Simulation summary

With PBEsol on rescaled r²SCAN geometries, we obtain for one F atom captured by the N monovacancy in N2 Ta1 Ti1 (#141) (F next to 3 Ta, 3 Ti and 12 N) (remark: not checked against measurements; the real crystal is probably full of vacancies, unlike this ideal one) a binding energy of interstitial F to the vacancy (positive if they attract, without zero-point energy) of 4.54 eV and a binding energy of interstitial F to the vacancy (positive if they attract, with zero-point energy from r2SCAN) of 4.58 eV.
Calculations on one F atom captured by the Ti monovacancy in B2 Ti1 (#191) (F coordinated by 1 B) with RPBE on rescaled r²SCAN geometries (remark: not checked against measurements) yield a binding energy of interstitial F to the vacancy (positive if they attract, without zero-point energy) of 3.07 eV and a binding energy of interstitial F to the vacancy (positive if they attract, with zero-point energy from r2SCAN) of 3.09 eV.
Calculations on one F atom captured by the N monovacancy in Mo1 N1 (#62) (F coordination: 6 Mo + 2 N) with DFT-r2SCAN (remark: not checked against measurements) yield a binding energy of interstitial F to the vacancy (positive if they attract, without zero-point energy) of 3.68 eV and a binding energy of interstitial F to the vacancy (positive if they attract, with zero-point energy) of 3.72 eV.
With RPBE on rescaled r²SCAN geometries, we obtain for one F atom captured by the W monovacancy in C1 W1 (#187) (F coordination: 2 W + 6 C) (remark: not checked against measurements) a binding energy of interstitial F to the vacancy (positive if they attract, without zero-point energy) of 3.56 eV and a binding energy of interstitial F to the vacancy (positive if they attract, with zero-point energy from r2SCAN) of 3.59 eV.